Simulation summary

PBE predicts that trigonal V₂C (P3̄m1, No. 164) (at the lattice parameters of Ta₂C) has a mean nearest-neighbour distance of 2.083 Å and an average V-site bond length (3 nearest neighbors) of 2.083 Å.

r²SCAN gives orthorhombic Sn₄S₂SeTe (Pmmm, No. 47) an average volume per atom of 27.3 Å³ per atom.

PBE+D3(BJ) predicts that Cu2PBr (P-6m2) (at 2 GPa) has an a-axis lattice constant of 3.905 Å, a c-axis length of 17.51 Å, a ρ_calc of 5.127 g/cm3, a mean nearest-neighbour distance of 2.293 Å, a shortest Cu–neighbor distance in the first coordination shell of 2.255 Å and a longest Cu bond length in the first coordination shell of 2.582 Å.

LDA predicts that MnNiP2S6 (C2) (remark: doubtful: it includes the strain energy of another functional's geometry) has a ΔHf of -0.35 eV atom⁻¹.